First-principles data

Formula; Symmetry; System; Functional; Remark; Result
CaMg3Te4; P-43m; -; GGA-PBEsol; -; electron effective mass m* 0.19 m_e
AlInNi2Pt2Ti2; P-4m2; ε_[001] = -1%, uniaxial; GGA-PBEsol; -; lowest optical-branch frequency at the BZ center (negative for an imaginary mode) 56.70 cm^-1
GeTi3; I4/mmm; -; BEEF-vdW; without LO-TO splitting; highest Γ-point phonon frequency 290 cm^-1
AgH6IrKRb; F-43m; -; HSE; without LO-TO splitting; highest Γ-point phonon frequency 2247 cm^-1
In2PdY3; P-3m1; -; HSE12s; without LO-TO splitting; highest Γ-point phonon frequency 177 cm^-1
AgBr6LiTe; R3; -; PET-MAD-S 1.6+D3(BJ) (machine-learned potential); -; "G_VRH 8.33 GPa; Young's modulus (Voigt–Reuss–Hill average) 21.25 GPa; max. Γ phonon freq. (computed cell) 239.1 cm^-1; Voigt-Reuss-Hill Poisson ratio ν_VRH 0.276"
O5SSbScZn2; P1; -; MACE-MPA-0 (machine-learned potential); -; ΔHf -1.82 eV/atom
AsCMoTi; P-6m2; -; GGA-PBEsol; -; resistivity ρ at 300 K 46.2 μΩ-cm